- V_N–H complex near the pseudomorphic Al0.25Ga0.75N/GaN(0001) interface, 1.0 Å into the Al0.25Ga0.75N from interface 1, the Ga face, (0001), of GaN against Al0.25Ga0.75N: HSE06 (remark: one site in one model; the passivant doesn't stay bonded at the defect; this method missed its lab check) E(+2/0) − EV, with EV of GaN 2.35 eV
- magnesium on the gallium site near the Al2O3/GaN(0001) interface, 3.5 Å into the GaN from interface 1, the Ga face, (0001), of GaN against Al2O3: HISS (remark: one site in one model; a metastable level in HSE06; involves a charge at which the stack's own anions bond to each other; the same calculation in HSE06 missed its lab check) E(+1/0) − EV, with EV of GaN 1.00 eV
- Ga vacancy with added 2 H near the interface of SiO2 on the polar faces of GaN, 3.3 Å into the GaN from interface 1, the Ga face, (0001), of GaN against SiO2: HISS (remark: one site in one model; a broken-symmetry spin state; the same calculation in HSE06 missed its lab check) E(+1/0) − EV, with EV of GaN 0.88 eV
- an Al vacancy near the interface of pseudomorphic Al0.5Ga0.5N on GaN(0001), 4.1 Å into the Al0.5Ga0.5N from interface 1, the Ga face, (0001), of GaN against Al0.5Ga0.5N, at a site bonded to 4 N: HISS (remark: one site in one model; a metastable level in HSE06; a broken-symmetry spin state; the same calculation in HSE06 missed its lab check) E(+1/0) − EV, with EV of GaN 1.45 eV
- near-interface interstitial H atom in the Al2SiO5-on-GaN(0001) stack, 2.5 Å into the amorphous Al2SiO5 from interface 1, the Ga face, (0001), of GaN against Al2SiO5, bonded to 1 O at charge +1, bonded to 1 Al + 1 Si at charge -1: TASK (remark: one site in one model; one charge is only metastable; the same calculation in HSE06 missed its lab check) E(+1/0) − EV, with EV of GaN 4.89 eV
- N vacancy close to the GaN(1-100)/Si3N4 interface, 1.6 Å into the GaN from interface 2, at a site bonded to 4 Ga: HSE06 (remark: one site in one model; a metastable level; this method missed its lab check) E(+2/+1) − EV, with EV of GaN 0.71 eV, thermodynamic transition level (+2/+1), energy below the conduction band edge of GaN 2.50 eV, ε(+2/+1) − E_VBM, a-Si3N4 -0.30 eV, energy from the +2/+1 transition level up to the amorphous Si3N4 CBM 4.74 eV
- an O vacancy near the interface of HfO2 on GaN(0001), 0.8 Å into the amorphous HfO2 from interface 1, the Ga face, (0001), of GaN against HfO2: HSE06 (remark: one site in one model; a metastable level; includes a wider rearrangement of the stack; this method missed its lab check) E(+1/0) − EV, with EV of GaN 2.01 eV